The recoil ejection of H2O from the surface of hydroxylated monoclinic HfO2(001), with 7.6 bridging OH per nm², then modified (added HCl: 5.7 per nm²) (entire H2O fragment knocked perpendicularly away from the surface, initially held by 1 O–Hf bond with its O atom 1.14 Å lower than the highest atom, lateral cell area 1.06 nm², 0 K) was studied in HSE06 on r²SCAN geometries (remark: not checked against measurements), where its frozen-atom removal energy (to take neutral H2O far away with every atom frozen) equals 1.81 eV.

The recoil ejection of SiCl2 from the surface of HCl-modified (4.1 nm⁻²) reconstructed a-SiO2 surface with free OH (single 32.21 eV recoil event, entire SiCl2 fragment knocked perpendicularly away from the surface, initially held by 2 Si–O bonds with its Si atom 1.29 Å lower than the highest atom, lateral cell area 1.45 nm², 0 K) was studied in r²SCAN molecular dynamics (remark: a learned potential made the glass), where its magnetic moment within the SiCl2's atomic spheres (at 6.83 fs) equals 0.00 μB, its magnetic moment within the SiCl2's atomic spheres (at 13.76 fs) equals 0.00 μB, its magnetic moment within the SiCl2's atomic spheres (at 20.9 fs) equals 0.00 μB, its magnetic moment within the SiCl2's atomic spheres (at 29.68 fs) equals 0.53 μB, its magnetic moment within the SiCl2's atomic spheres (at 37.76 fs) equals 0.68 μB and its magnetic moment within the SiCl2's atomic spheres (at 47.78 fs) equals 0.76 μB.